DFT results

BaAg2SnTe4 in #23 by r2SCAN+rVV10 => volume 33.5 Å³/atom
PbCdOF2 in #63 by r2SCAN+rVV10 => volume 15.4 Å³/atom
KNa2VO4 in #31 by r2SCAN => volume 15.5 Å³/atom
SrCdPF in P4/nmm by r2SCAN => volume 20.2 Å³/atom